Simulation summary

formula & theory & remark & result \\
\hline
Cl–H bond scission of HCl* to Cl* + H* over Ru(0001) & harmonic transition-state theory on r2SCAN+rVV10//rev-vdW-DF2 & the same calculation in rev-vdW-DF2 missed its lab check on barriers; no saddle was found on the path & log10 k_fwd (s⁻¹) at 200 °C 11.5; log10 k_fwd (s⁻¹) at 300 °C 11.9; log10 k_fwd (s⁻¹) at 400 °C 12.1; log10 of the reverse rate coefficient in s⁻¹ per surface site at 300 °C, for unit coverages of the reacting species -5.7; log10 of the reactive sticking coefficient at 300 °C 0.0 \\
surface reaction CHCHO_ads → HCO_ads + CH_ads over Mo(321) & harmonic transition-state theory on r2SCAN+rVV10//rev-vdW-DF2 & the same calculation in rev-vdW-DF2 missed its lab check on barriers & log10 k_fwd (s⁻¹) at 200 °C 3.4; log10 k_fwd (s⁻¹) at 300 °C 5.1; log10 k_fwd (s⁻¹) at 400 °C 6.3; log10 of the reverse rate coefficient in s⁻¹ per surface site at 300 °C, for unit coverages of the reacting species 2.7 \\